Computed values

Compound	Symmetry	System	Functional	Remark	m_e* [mₑ]
hexagonal RbPbAs	P63mc	-	r2SCAN	-	0.40
rhombohedral RbK2Cu3P2	R-3m	+2.25% uniaxial strain along [11-20]	PBEsol	doubtful	0.39
hexagonal MgHgZnSe3	P63mc	at 6 GPa	TASK	-	0.16
rhombohedral LaYScAlO6	R3	-0.5% uniaxial strain along [11-20]	PBEsol	doubtful	0.99
monoclinic Ge2SeTe	Cm	-	EV93	doubtful	0.22
trigonal InGa7Se7S	P3m1	at 4.5 GPa	PBEsol+D3	-	0.33
B-Ta2O5	-	-	AK13	doubtful	1.53
monoclinic SiH4	C2/c	-	rev-vdW-DF2	-	0.65